Calculations on In$_{3}$Rh$_{7}$ (space group C2/m, monoclinic) with r²SCAN yield a magnetic moment of 0.00 μB/atom.

Calculations on a (331) slab of Heusler InTiCu$_{2}$ (space group Fm-3m, cubic) with r²SCAN yield a surface energy per unit area of 1.59 J m-2.

With r²SCAN, we obtain for a (100) slab of RuRhNaO$_{4}$ (space group Pnma, orthorhombic) a fluorine adsorption energy calculated with the r²SCAN functional of -0.43 eV.

Calculations on Ga$_{2}$Be$_{4}$Th$_{5}$Ge$_{2}$Si$_{3}$ (space group Cmcm, orthorhombic) with r²SCAN yield a bulk modulus K of 107 GPa.

Calculations on Sc$_{4}$C$_{3}$ (space group I-43d, cubic) with r²SCAN+rVV10 yield a magnetic moment of 0.00 μB/atom.

With r²SCAN, we obtain for ZnMnRbAs$_{2}$ (space group Cccm, orthorhombic) a bulk modulus K of 30 GPa.

With HSE, we obtain for MoW$_{2}$Ta$_{3}$LaS$_{12}$ (space group P3, trigonal) a theoretical minimum direct energy gap of 0.55 eV and a theoretical band gap including spin-orbit coupling of 0.50 eV.

With r²SCAN+rVV10, we obtain for Ba2ScGeO3 (space group P4/nmm) a theoretical band gap E$_{g}$ of 0.00 eV.

With r²SCAN, we obtain for Ag2GaBO4 (space group I-4) a minimum site-exchange energy of two unlike atoms of 0.73 eV.

With the study of doping limits (r²SCAN, against HSE06's band edges), we obtain for gallium monoxide (space group Aea2, orthorhombic) a p-type doping limit relative to the valence band maximum of -0.08 eV and an n-type doping limit (E$_{CBM}$ − E$_{F}$) of -0.51 eV.

With r²SCAN+rVV10, we obtain for Al$_{3}$AsP$_{2}$ (space group Cc, monoclinic) a V/N of 21.1 A^3/atom.

With HSE06, as a correction to r²SCAN+rVV10, we obtain for a (110) slab of copper(II) chloride (space group Pnnm, orthorhombic) a HSE06 ionization potential of 8.32 eV and a HSE06 electron affinity of the most stable surface of 5.44 eV.

With r²SCAN, we obtain for YCu4O8 (space group P-1) a bulk modulus K of 79 GPa.

Calculations on a (001) slab of Ca$_{9}$Si$_{4}$O$_{18}$ (space group P2$_{1}$/c, monoclinic) with r²SCAN yield a surface energy per unit area of 0.97 J m-2.

With r²SCAN, we obtain for YLaSrO$_{4}$ (space group Pnma, orthorhombic) a density of 5.80 g/cm³, a ΔE vs. competing phases of 15 meV per atom and a cohesive energy of 6.57 eV per atom.

Calculations on HgPdF6 (space group R-3) with r²SCAN+rVV10 yield a density of 6.54 g/cm³, a ΔE vs. competing phases of -40 meV per atom and a cohesive energy of 2.88 eV per atom.

With r²SCAN+rVV10, we obtain for Bi2SCl4 (space group P21/m) a density of 5.54 g/cm³, a ΔE vs. competing phases of 23 meV per atom and a cohesive energy of 2.95 eV per atom.

With the study of doping limits (r²SCAN, against HSE06's band edges), we obtain for pyrochlore cadmium pyrotantalate an n-type doping limit (E$_{CBM}$ − E$_{F}$) of -0.31 eV and a p-type doping limit relative to the valence band maximum of 1.61 eV.

Calculations on BiMn$_{3}$IO$_{24}$Se$_{7}$ (space group P1, triclinic) with r²SCAN yield a theoretical band gap E$_{g}$ of 1.21 eV.

Calculations on the (100) surface of BaIrSi3 (space group I4mm) with r²SCAN yield a surface energy per unit area of 0.94 J m-2.

Calculations on a (10-12) slab of WTaC$_{2}$ (space group P6$_{3}$/mmc, hexagonal) with r²SCAN yield a surface energy per unit area of 1.96 J m-2.

With r²SCAN, we obtain for Pb$_{4}$InZr$_{27}$Ba$_{4}$ (space group P4/mmm, tetragonal) a bulk modulus K of 47 GPa.

With r²SCAN+U, we obtain for nickel metavanadate (space group Pbam, orthorhombic) a density of 3.84 g/cm³ and a ΔE vs. competing phases of 22 meV per atom.

With r²SCAN, we obtain for the (131) surface of TaW3Ir4Pt4 (space group C2/m) a workfunction of 5.11 eV.

Calculations on MnAl5F18 (space group P-1) with r²SCAN0 yield a V/N of 11.5 A^3/atom.

Calculations on IrOs$_{3}$ (space group Pmmn, orthorhombic) with r²SCAN yield a density of 22.55 g/cm³, a ΔE vs. competing phases of -1 meV per atom, a cohesive energy of 7.88 eV per atom and a DOS at the Fermi level of 0.66 per eV per atom.

With r²SCANh, we obtain for WTi$_{11}$K$_{12}$S$_{30}$ (space group P1, triclinic) a theoretical band gap including spin-orbit coupling of 1.13 eV, a density of 2.72 g/cm³ and a ΔE vs. competing phases of 50 meV per atom.

With r²SCAN, we obtain for a (01-15) slab of strontium metatantalate (space group R32, rhombohedral) a surface energy per unit area of 1.04 J m-2.

With r²SCAN, we obtain for Ni$_{4}$CaGe$_{2}$ (space group I4/mcm, tetragonal) a shear modulus G of 39 GPa and a modulus of elasticity of 107 GPa.

Calculations on CdHg$_{2}$Se$_{3}$ (space group Cc, monoclinic) with r²SCAN+rVV10 yield a density of 7.21 g/cm³, a ΔE vs. competing phases of 20 meV per atom and a cohesive energy of 2.21 eV per atom.

With HSE, we obtain for Ag$_{5}$Au$_{2}$In$_{5}$S$_{12}$O$_{48}$ (space group P-1, triclinic) (remark: with spin-orbit coupling) a ΔE vs. competing phases of 21 meV per atom.

With r²SCAN, we obtain for the (010) surface of RuInSi2P5 (space group P1) (remark: may be polar) a surface energy per unit area of 1.06 J m-2.